## scandium aluminum tungsten oxide (ScAlWO₆) (P3̄1c)
AM05 results
calculated smallest direct gap: 2.859 eV